We ran DFT (r2SCAN) on YFe3Ni2 intermetallic (space group #191) and found that its DOS near EF (about ±0.4 eV) is 0.784 states/eV per atom, its electron spin polarization in an energy window around EF is -60.88 % and its highest spin moment of any atom is 2.822 Bohr magnetons.